Calculated properties

* yttrium-doped wurtzite Al0.67Sc0.33N (16.7% of cation sites), (0001) film at -2% biaxial strain, one quasi-random Al24Sc16Y8N48 cell: r²SCAN+rVV10 (remark: this method missed its lab check) electromechanical coupling kt² 17.9 %